A15 Cr3Rh, biaxial ε_∥ = +1%, (001) plane / hybrid DFT (HSE06) / computed band-gap energy: 0.00 eV [experiment: unstrained Cr3Rh (A15, Pm-3n): band gap 0 eV (a metal, no gap)]
Pb3MgTeSSe2 [C2/m] / DFT (PBEsol) / computed band-gap energy: 0.55 eV